Computed values

crystal & system & method & remark & result \\
\hline
an interstitial O2 molecule in amorphous In-Ga oxide (In:Ga = 2:1) & at a site beside a void where it rests at charge 0 as a triplet O2 molecule, with O bonded to In at 2.40 Å, and O bonded to In at 2.63 Å & HSE06 (relaxed in HSE06) & a learned potential made the glass; not checked against measurements, and a related check on crystals missed; one site in one model & double acceptor level (1−/2−) below Ec 0.33 eV \\
substitutional fluorine impurity (F_O) in low-density (5.24 g cm⁻³) amorphous InGaZnO4 & O site originally coordinated by Ga (1.82 Å) and two In (2.15 and 2.19 Å) & HISS & a learned potential made the glass; not checked against measurements; one site in one model; includes a lasting rearrangement of the glass & transition level (1+/1−) below Ec -0.42 eV \\
N on O's site in amorphous In-Zn oxide (In:Zn = 1:1) & at an O site originally bonded to Zn at 1.96 Å, In at 2.02 Å, In at 2.14 Å & r²SCAN & a learned potential made the glass; not checked against measurements, and a related check on crystals missed; a single hole may be bound too weakly; one site in one model & donor level (1+/0) below Ec 0.47 eV; acceptor level (0/1−) below Ec -0.11 eV; donor level (1+/0) above Ev 0.53 eV; acceptor level (0/1−) above Ev 1.12 eV \\
one Cl atom replacing one O atom in amorphous In-Ga-Zn oxide (In:Ga:Zn atomic ratio 1:1:2) & originally four-coordinate O site, 2.04 Å to In, 2.07 Å to Zn, 2.10 Å to Zn, 2.17 Å to In & HSE06 (relaxed in HSE06) & a learned potential made the glass; not checked against measurements; one site in one model; includes a lasting rearrangement of the glass & transition level (1+/1−) below Ec -0.36 eV \\